DFT results

Within r2SCAN meta-GGA, a (1 0 0)-oriented surface of Fe$_7$CoN$_2$ (Fm$\bar{3}$m) is found to have an adsorption energy of O by r2SCAN of -1.36 eV, an adsorption energy of N by r2SCAN of -1.14 eV and an adsorption energy of N less that of O by r2SCAN of 0.22 eV.
Within r2SCAN meta-GGA, the (001) surface of NaNi34Zn23GaGe5 (Cmmm) is found to have an adsorption energy of O by r2SCAN of 0.03 eV, an adsorption energy of CO by r2SCAN of -1.75 eV and an adsorption energy of O less that of CO by r2SCAN of 1.78 eV.
A (1 1 3)-oriented surface of MnNi$_2$Pt$_3$ (P4/mmm) was studied in r2SCAN meta-GGA, where its adsorption energy of O by r2SCAN equals 0.19 eV.
Within r2SCAN meta-GGA, a (11$\bar{2}$1)-oriented surface of iridium monoboride (P$\bar{6}$m2) is found to have an adsorption energy of O by r2SCAN of -0.68 eV, an adsorption energy of N by r2SCAN of -1.01 eV and an adsorption energy of N less that of O by r2SCAN of -0.33 eV.
A (1 1 1)-oriented surface of η-carbide W$_3$Ni$_3$C was studied in r2SCAN meta-GGA, where its adsorption energy of O by r2SCAN equals -1.56 eV, its adsorption energy of N by r2SCAN equals -1.81 eV and its adsorption energy of N less that of O by r2SCAN equals -0.25 eV.
A (1 1 1)-oriented surface of CoFe$_3$N$_4$ (P$\bar{4}$3m) (slab: large) was studied in r2SCAN meta-GGA, where its adsorption energy of O by r2SCAN equals 0.83 eV.
A (1 1 1)-oriented surface of orthorhombic molybdenum hemicarbide was studied in r2SCAN meta-GGA, where its adsorption energy of O by r2SCAN equals -1.90 eV, its adsorption energy of C by r2SCAN equals 0.73 eV and its adsorption energy of C less that of O by r2SCAN equals 2.63 eV.
Within r2SCAN meta-GGA, the (110) surface of Fe2PtGa (F-43m) (slab: large) is found to have an adsorption energy of O by r2SCAN of -0.53 eV.